Compound, Space group, Functional, Remark, ω_max(Γ) [cm⁻¹]
CaLi4Sb2, R-3m, PET-MAD-S 1.6 (machine-learned potential), without LO-TO splitting, 397
Cu2SrSiS4, I-42m, PBEsol, without LO-TO splitting, 515
PtRu5, P-6m2, PBEsol, without LO-TO splitting, 270
AlHf8, I4/mmm, PBEsol, without LO-TO splitting, 258
Ti4CoCu3, I4mm, PBEsol, without LO-TO splitting, 298
CuPt4, R-3m, PBEsol, without LO-TO splitting, 245
Ni2Co, C2/c, PBEsol, without LO-TO splitting, 306
CoCu5Al, I4mm, PBEsol, without LO-TO splitting, 302
Sc4S5Se, C2/m, SevenNet-0 (machine-learned potential), without LO-TO splitting, 315
Zn4BeSe3Te2, Imm2, PET-OMAD-S+D3(BJ) (machine-learned potential), without LO-TO splitting, 500
RhFeS4, P21/c, PBEsol, without LO-TO splitting, 410
Cu4Pt2Co, Immm, PBEsol, without LO-TO splitting, 250
NiMn2Cr, P4/mmm, PBEsol, doubtful; without LO-TO splitting, 292
BiMgBaF, P4/nmm, PBEsol, without LO-TO splitting, 267
AgMo3, Cmmm, EAM (force field), without LO-TO splitting, 268
MoNbCr2N4, P3m1, MACE-MPA-0 (machine-learned potential), without LO-TO splitting, 569